Calculated properties

WC run on (11-20)-oriented LiN3 surface [No. 166], 8.1 Å film finished: ionization energy = 5.96 eV
DFT-r2SCAN run on Hf3Zr2TiAg6 [No. 35] finished: V/N = 19.2 Å³/atom
DFT-PBEsol run on In2Ga2Al2N3AsP2 [No. 1] finished: theoretical energy gap = 0.00 eV
DFT-HSE06 run on Ta2WSi2 [No. 127] finished: theoretical energy gap = 0.00 eV
DFT-PBEsol run on Co2NiCu [No. 119] finished: elastic stiffness constant C12 = 176.8 GPa, elastic stiffness constant C13 = 186.2 GPa, elastic stiffness constant C33 = 293.5 GPa, elastic stiffness constant C44 = 140.7 GPa, maximum local spin moment = 1.704 μ_B, ν (Hill average) = 0.312
PBEsol+DMFT run on Nb3W2Mo [No. 123] finished: largest persistent d-electron local moment in the paramagnet = 0.079 μ_B, largest instantaneous d-shell moment m_inst = 1.750 μ_B, quasiparticle mass enhancement = 1.053
DFT-PBEsol run on Zr2O, (010) slab, about 8 Å thick, with Ti for the outermost Zr finished: mean NN distance = 2.166 angstrom, height difference Δz between the highest and lowest atoms = 6.698 angstrom, dNN between a substituted site and the rest of the film = 2.039 angstrom
DFT-r2SCAN run on Ni3Zn2B [No. 12], Ga on the B site, 1 in 6 finished: average DOS within approximately ±0.4 eV of the Fermi level = 0.403 states/eV per atom